First-principles data

monoclinic HfO2 (P21/c), Ca on Hf's site next to N on O's site, charge +1, at a 3-fold site of O, C1 symmetry, local vibrational mode: the only one, mainly a stretch of O-N | r²SCAN (remark: its lab check passed, but had no case like this) | change in harmonic vibrational frequency on ¹⁵N labelling of the ¹⁴N atom of the defect -25.4 cm^-1 | ¹⁶O → ¹⁸O isotope shift of the harmonic frequency for an O atom 1.27 Å from the defect N atom -34.5 cm^-1
GaN, magnesium–boron defect pair (MgGa–BGa), charge -1, C1 symmetry, local vibrational mode: the highest of 8 | r²SCAN | Δω_harm (¹¹B→¹⁰B at defect B) 20.9 cm^-1 | harmonic ¹⁴N → ¹⁵N isotope shift for an N atom 1.59 Å from the defect B atom -3.8 cm^-1
hexagonal La2O3, interstitial hydrogen atom (H_i), charge +1, Cs symmetry, local vibrational mode: the highest of 3, mainly a stretch of O-H | r²SCAN (remark: the structure may be metastable in r2SCAN; rough, as the stretch pulls hard on its neighbours) | harmonic frequency shift on replacing the defect's hydrogen with deuterium -951.6 cm^-1 | H/D wavenumber ratio in the harmonic approximation on deuteration of the defect 1.372 | ¹⁶O → ¹⁸O isotope shift of the harmonic frequency for an O atom 0.97 Å from the defect H atom -12.1 cm^-1
InGaZnO4 (P2/m, monoclinic), silicon–lithium defect pair (SiGa–LiZn), Ga and Zn ordered in rows, charge 0, C1 symmetry, local vibrational mode: the highest of 4 | r²SCAN (remark: its lab check passed, but had no case like this) | ²⁸Si→³⁰Si isotope shift of the harmonic frequency for the defect's Si atom -13.0 cm^-1
bixbyite In2O3, hydrogen–vacancy defect pair (H_i–v_In), charge -2, C1 symmetry, local vibrational mode: the 2nd highest of 3, a bend or wag of H across its bond to O | r²SCAN | harmonic frequency shift on replacing the defect's hydrogen with deuterium -267.7 cm^-1 | H/D wavenumber ratio in the harmonic approximation on deuteration of the defect 1.374 | ¹⁶O → ¹⁸O isotope shift of the harmonic frequency for an O atom 0.99 Å from the defect H atom -2.2 cm^-1
4H-SiC (P63mc), C on Si's site next to Ge on Si's site, 4H polytype, charge 0, Cs symmetry, local vibrational mode: the 2nd highest of 4, mainly a stretch of C-C, in a phonon gap | r²SCAN (remark: its lab check passed, but had no case like this) | ¹²C→¹³C isotope shift of the harmonic frequency for the defect's C atom -3.1 cm^-1 | ¹²C→¹³C isotope shift of the harmonic frequency for one C atom 1.66 Å from the defect's C -9.7 cm^-1
alpha-quartz SiO2 (P3221, trigonal), hydrogen–gallium defect pair (H_i–Ga_Si), charge 0, C1 symmetry, local vibrational mode: the only one, mainly a stretch of O-H | r²SCAN | harmonic frequency shift on replacing the defect's hydrogen with deuterium -958.0 cm^-1 | H/D wavenumber ratio in the harmonic approximation on deuteration of the defect 1.373 | ¹⁶O → ¹⁸O isotope shift of the harmonic frequency for an O atom 0.98 Å from the defect H atom -11.5 cm^-1
α-Al2O3 (R-3c, rhombohedral), hydrogen–germanium defect pair (H_i–Ge_Al), charge -1, C3 symmetry, local vibrational mode: the highest of 2, mainly a stretch of Ge-H | r²SCAN (remark: rough, as the stretch pulls hard on its neighbours) | harmonic frequency shift on replacing the defect's hydrogen with deuterium -741.5 cm^-1 | H/D wavenumber ratio in the harmonic approximation on deuteration of the defect 1.406
MgO, sodium–boron defect pair (NaMg–BMg), charge 0, Cs symmetry, local vibrational mode: the highest of 4 | r²SCAN (remark: its lab check passed, but had no case like this) | Δω_harm (¹¹B→¹⁰B at defect B) 43.7 cm^-1
Si, boron–arsenic defect pair (BSi–AsSi), charge 0, C3v symmetry, local vibrational mode: the 2nd highest of 2 | r²SCAN (remark: less sure, as it changed much in a smaller cell) | Δω_harm (¹¹B→¹⁰B at defect B) 15.1 cm^-1
InP, sulfur–carbon defect pair (SP–CP), charge 0, Cs symmetry, local vibrational mode: the 2nd highest of 3 | r²SCAN | ¹²C→¹³C isotope shift of the harmonic frequency for the defect's C atom -19.9 cm^-1
wurtzite ZnO (P63mc), Cu on Zn's site next to interstitial H, charge +1, Cs symmetry, local vibrational mode: the 2nd highest of 4, a bend or wag of H across its bond to O | r²SCAN | ¹⁶O → ¹⁸O isotope shift of the harmonic frequency for an O atom 0.97 Å from the defect H atom -3.0 cm^-1
Si2N2O (Cmc21), N on O's site, charge -1, Cs symmetry, local vibrational mode: the 2nd highest of 2, in a phonon gap | r²SCAN (remark: its lab check passed, but had no case like this; may lie within the host's longitudinal optical band) | change in harmonic vibrational frequency on ¹⁵N labelling of the ¹⁴N atom of the defect -3.8 cm^-1
beta-Si3N4, hafnium–boron defect pair (HfSi–BSi), charge 0, C1 but nearly Cs symmetry, local vibrational mode: the highest of 3, mostly of atoms other than the defect's B, in a phonon gap | r²SCAN (remark: its lab check passed, but had no case like this) | harmonic ¹⁴N → ¹⁵N isotope shift for an N atom 1.70 Å from the defect B atom -15.5 cm^-1
wurtzite AlN (P63mc), vacancy of Al next to interstitial H, charge 0, Cs symmetry, local vibrational mode: the highest of 3, mainly a stretch of N-H | r²SCAN (remark: the ground state's spin is unsure) | harmonic frequency shift on replacing the defect's hydrogen with deuterium -903.3 cm^-1 | H/D wavenumber ratio in the harmonic approximation on deuteration of the defect 1.370 | harmonic ¹⁴N → ¹⁵N isotope shift for an N atom 1.03 Å from the defect H atom -7.0 cm^-1
HfZrO4 (Pc), Sc on Hf's site next to interstitial H, polar orthorhombic phase, Hf and Zr in alternate (001) planes, charge -2, C1 symmetry, local vibrational mode: the 2nd highest of 3 | r²SCAN | harmonic frequency shift on replacing the defect's hydrogen with deuterium -371.0 cm^-1 | H/D wavenumber ratio in the harmonic approximation on deuteration of the defect 1.387
2H-WSe2 (P63/mmc), interstitial H next to interstitial H, 2H polytype, at the measured lattice, charge 0, Ci but nearly C2h symmetry, local vibrational mode: the 3rd highest of 5, mainly a rattling of the whole H2 molecule | r²SCAN | harmonic isotopic wavenumber shift for H → D substitution at both H sites of the defect -178.5 cm^-1 | ratio of harmonic wavenumbers before and after replacing both H atoms in the defect with deuterium 1.391
zinc-blende Si0.5Ge0.5, interstitial boron atom (B_i), an ordered alloy, charge -1, Cs symmetry, local vibrational mode: the 5th highest of 5 found about its light atoms, in a phonon gap | r²SCAN (remark: its lab check passed, but had no case like this; the defect has a further local mode, which wasn't calculated; may depend on the cell's size and k-points) | Δω_harm (¹¹B→¹⁰B at defect B) 1.5 cm^-1 | change in harmonic wavenumber when one silicon-28 atom 2.06 Å from the defect's boron is replaced by silicon-30 -3.3 cm^-1
beta-Ga2O3 (C2/m), N on O's site next to a vacancy of O, charge -1, at a 4-fold site of O and a 3-fold site of O, C1 symmetry, local vibrational mode: the only one, mainly a stretch of Ga-N | r²SCAN (remark: its lab check passed, but had no case like this; may lie within the host's longitudinal optical band) | change in harmonic vibrational frequency on ¹⁵N labelling of the ¹⁴N atom of the defect -19.9 cm^-1 | Δω_harm (¹⁶O → ¹⁸O at a nearby O site) -5.2 cm^-1
C (Fd-3m, cubic), hydrogen–silicon defect pair (H_i–Si_C), charge +1, C1 symmetry, local vibrational mode: the highest of 2, an asymmetric C-H-C stretch | r²SCAN (remark: rough, as the stretch pulls hard on its neighbours) | harmonic frequency shift on replacing the defect's hydrogen with deuterium -889.8 cm^-1 | H/D wavenumber ratio in the harmonic approximation on deuteration of the defect 1.395
rutile SnO2, hydrogen–indium defect pair (H_i–In_Sn), charge 0, C1 symmetry, local vibrational mode: the highest of 3, mainly a stretch of O-H | r²SCAN | harmonic frequency shift on replacing the defect's hydrogen with deuterium -932.5 cm^-1 | H/D wavenumber ratio in the harmonic approximation on deuteration of the defect 1.374 | ¹⁶O → ¹⁸O isotope shift of the harmonic frequency for an O atom 0.98 Å from the defect H atom -11.0 cm^-1